Calculated properties

Within SevenNet-0 (machine-learned potential), cubic TiSiO₄ (F-43m, no. 216) (initial space group I-4) is found to have a ΔE relative to F-43m of 0.00 meV atom⁻¹.
Within PET-OMat-S (machine-learned potential), orthorhombic InBi (Pmmn, no. 59) is found to have a ΔE relative to F-43m of -4.02 meV atom⁻¹.